Q: What does PBE+D3(BJ) give for a two-dimensional crystal of Pt<sub>3</sub>SSe<sub>5</sub> (space group R3, rhombohedral) (1-layer-thick film)?
A: The cleavage energy is 0.62 J/m2.